Computed values

Crystal & Case & Theory & Remark & Result \\
\hline
amorphous SiO2 with 4.1 OH per nm² & Cl atom (in ClOV; bonded to V) of the adsorbed product of the step O-H* + O-VOCl2* → (O)2VOCl* + HCl (earlier: VOCl3 binds at O-H and loses Cl as HCl), coverage 0.69 per nm² & r2SCAN ΔSCF on r2SCAN+rVV10 geometries & its lab check passed, but had no case like this; one small patch, and a learned potential made the glass; the surface is metastable, as it has a lower form; the product may have lower forms & core-level Cl 2p3/2 binding energy (from the vacuum level of the adsorbate-free surface, calibrated to one measured line) 205.53 eV \\
initially bare Ir(111), after adsorbing 11.8 H per nm² & 0.76 nm² cell & r2SCAN+rVV10 & from a provisional projection & mean H-Ir ICOHP (added H bonded to 1 Ir) -3.77 eV; mean H-Ir bond order ICOBI (added H bonded to 1 Ir) 0.63 \\
β-Si$_{3}$N$_{4}$ & complex formed by a N-site vacancy and a C atom occupying a N lattice site, first N site 3-coordinate by Si, mean 1.73 Å, second N site 3-coordinate by Si, mean 1.74 Å, spin-only moments 0 μB (charge 0) and 1 μB (charge -1) & r2SCAN + one-dimensional multiphonon theory with HSE06 coupling & other routes probably dominate; such values missed their lab check badly, and real capture can be far faster & direct multiphonon capture cross-section at 300 K (hole capture at charge -1) 5.1e-21 cm² \\
slab of Pca2_1 Hf$_{0.5}$Zr$_{0.5}$O$_{2}$(111) in contact on both sides with the (111) surface of short-circuited platinum electrodes & 6 cation planes thick, ordered alloy, fcc Pt strained to fit the film, abrupt single-domain model, polarization counted from cubic fluorite, with 1/2 O removed for each outermost cation at its top interface, at the top electrode & r2SCAN+rVV10 & this method missed its lab check; an electrode reconstructed; includes any change in the interface's bonding & change in the electron barrier on polarization switching (pointing away from the electrode minus toward it) -0.06 eV; effective screening length -0.008 Å \\
Si dangling bond (backed by three C) with P in place of the Si near the interface of nitrided SiO2 on the polar faces of 4H-SiC & 0.7 Å into 4H-SiC from interface 1, Si face (0001) of 4H-SiC against nitrided SiO$_{2}$ & HSE & one site in one model; shallow levels aren't counted & stable charge with the Fermi level at the VBM of 4H-SiC 1 e; stable charge with the Fermi level at the CBM of 4H-SiC 0.00 e \\
amorphous In2O3 & In atom (with a share of the trapped electrons; neighbours O at 2.16, 2.17, 2.18 and 2.26 Å; nearest metal In at 2.92 Å; 2.58 Å from the defect) at interstitial H (charge -1; as a hydroxyl; nearest metals In at 2.6 Å, In at 2.7 Å, In at 2.7 Å, In at 2.7 Å and In at 2.9 Å) & r²SCAN & a learned potential made the glass; it may ionize in a larger cell; metals trap two of the electrons, and in HSE06 such forms are almost never as stable as charge +1 & gain of s electrons in the atom's sphere (relative to the same atom without the defect) 0.12 \\
w-Zn$_{0.67}$Mg$_{0.33}$O with 2.08% Si and 2.08% compensating vacancies on the cation sublattice & zero stress, one Zn$_{30}$Mg$_{16}$SiO$_{48}$ special quasirandom structure (SQS), single-domain & GGA-PBEsol & not checked against measurements & piezoelectric constant e33 1.41 C/m²; piezoelectric constant e31 -0.62 C/m²; piezoelectric constant e15 -0.45 C/m²; piezoelectric constant e31,f of a clamped film -1.37 C/m² \\
CH$_{3}$C(CH$_{2}$)CH$_{2}$ adsorbate on Al/Cu-terminated η2-CuAl(001) slab (axes b < c < a) & - & RPBE//rev-vdW-DF2 & the same calculation in rev-vdW-DF2 missed its lab check & formation energy (against CH4(g) and H2(g)) 3.55 eV \\
B4 ZnO & Au atom occupying a Zn lattice site, spin state with total moment 1 μB for defect charge 0 and 0 μB for defect charge -1 & HISS & - & mass-weighted displacement ΔQ between the charge states (0/-1) 4.60 amu^½ Å; largest displacement of an atom between the charge states (0/-1) 0.30 Å \\
reaction 1/3 [CuI]3(g) + 1/8 Si2H6(g) → Cu(s) + 1/4 SiI4(g) + 3/8 H2(g) & - & optB88-vdW//rev-vdW-DF2 & this method missed its lab check, putting depositions too far uphill & electronic reaction energy -0.54 eV; reaction free energy with each gas at 1 bar (200 °C) -0.52 eV; reaction free energy with each gas at 1 bar (300 °C) -0.52 eV; reaction free energy with each gas at 1 bar (400 °C) -0.51 eV \\
adsorbate-free Si(100) with buckled Si-Si dimers in a p(2×2) arrangement & I atom (bonded to Ti) of intact adsorbed TiI4, θ = 0.85 nm⁻² & r2SCAN on r2SCAN+rVV10 geometries & at best metastable, as a reacted form is lower; a charge-transfer final state, so the main line may lie higher & Bader charge of I (with the core hole, counting its charge) 0.09 e; adsorbate's gain of Bader electrons with the core hole (which overstates the charge transfer) 0.44 \\
2-atom Nb nucleus on an Al(111) substrate & putative global minimum, unreacted with the surface & GGA-PBEsol & the same calculation in r2SCAN+rVV10 missed its lab check & binding energy per atom against isolated adatoms (positive if bound) 1.21 eV; energy to detach one atom as an isolated adatom 2.42 eV; energy per atom relative to the bulk metal 1.98 eV \\